Calculated properties

At the r²SCAN, against HSE06's band edges level, interstitial F in ZnSiO3 [Ibam] (remark: relaxed again into space group Pbca, with a volume 21% smaller than its try's) shows an E_C − E_D of 4.06 eV, a deepest defect transition level, from the nearer of the VBM and CBM of 1.47 eV and an acceptor ionization energy of 1.47 eV. At the r²SCAN, against HSE06's band edges level, Rh substituting for Mo (RhMo) in barium strontium molybdenum nitride (Ba7Sr5Mo4N16) [P21] shows an E_C − E_D of 1.81 eV, an acceptor ionization energy of 2.12 eV and a deepest defect transition level, from the nearer of the VBM and CBM of 1.26 eV. According to r²SCAN, against HSE06's band edges, Cu substituting for Ge (CuGe) in ZnBeGe2N4 [I-4] has an E_C − E_D of 3.05 eV, an acceptor ionization energy of 1.41 eV and a deepest defect transition level, from the nearer of the VBM and CBM of 1.41 eV. According to r²SCAN+rVV10, against HSE06's band edges, the C interstitial (C_{i}) in TlI-type SnS has an E_C − E_D of 0.53 eV, an acceptor ionization energy of 0.19 eV and a deepest defect transition level, from the nearer of the VBM and CBM of 0.19 eV. According to r²SCAN, against HSE06's band edges, the Ru interstitial (Ru_{i}) in bismuth niobium oxide (BiNbO4) [P-1] has an E_C − E_D of 1.39 eV and a deepest defect transition level, from the nearer of the VBM and CBM of 1.52 eV. According to r²SCAN, against HSE06's band edges, Mn substituting for Ge (MnGe) in Be2GeSiN4 [I-4] has an E_C − E_D of 2.61 eV, an acceptor ionization energy of 2.84 eV and a deepest defect transition level, from the nearer of the VBM and CBM of 2.11 eV. At the r²SCAN, against HSE06's band edges level, the Ga interstitial (Ga_{i}) in Cd2Ge2AsP3 [C2] shows an E_C − E_D of 0.11 eV, an acceptor ionization energy of 1.23 eV and a deepest defect transition level, from the nearer of the VBM and CBM of 0.53 eV. According to r²SCAN, against HSE06's band edges, N substituting for O (NO) in calcium oxide (CaO3) [Aea2] has an E_C − E_D of 3.69 eV, an acceptor ionization energy of 1.63 eV and a deepest defect transition level, from the nearer of the VBM and CBM of 1.63 eV. According to r²SCAN+rVV10, against HSE06's band edges, Sb substituting for Se (SbSe) in SiSe2 [P21/c] has an E_C − E_D of 2.35 eV, an acceptor ionization energy of 1.99 eV, a deepest defect transition level, from the nearer of the VBM and CBM of 1.25 eV, a defect luminescence band maximum of 1.77 eV and a classical barrier for nonradiative carrier capture of 3.60 eV. According to r²SCAN, against HSE06's band edges, Mn on Mg's site in MgNb2O6 [Pbcn] has an E_C − E_D of 2.35 eV, an acceptor ionization energy of 4.62 eV and a deepest defect transition level, from the nearer of the VBM and CBM of 2.38 eV. At the r²SCAN, against HSE06's band edges level, an O interstitial (O_{i}) in Zn2SiO4-IV shows an E_C − E_D of 3.44 eV, an acceptor ionization energy of 2.91 eV and a deepest defect transition level, from the nearer of the VBM and CBM of 1.74 eV. At the r²SCAN, against HSE06's band edges level, Mn substituting for Al (MnAl) in Al4C2SeS [I-4] shows an E_C − E_D of 1.35 eV, an acceptor ionization energy of 1.66 eV, a deepest defect transition level, from the nearer of the VBM and CBM of 0.94 eV, a defect luminescence band maximum of 0.95 eV and a classical barrier for nonradiative carrier capture of 0.56 eV.